Computed values

| Formula | Space group | Theory | Remark | Mixing enthalpy with respect to Pm-3m LaAlO3 and Pm-3m YAlO3 [meV atom⁻¹] |
|---|---|---|---|---|
| La3YAl4O12 | Im-3m, no. 229 | MACE-MPA-0 (machine-learned potential) | doubtful: the cell and its end members may not have kept one structure | 2.125 |
| LaYAl2O6 | P4/mmm, no. 123 | SevenNet-0+D3(BJ) (machine-learned potential) | - | 2.171 |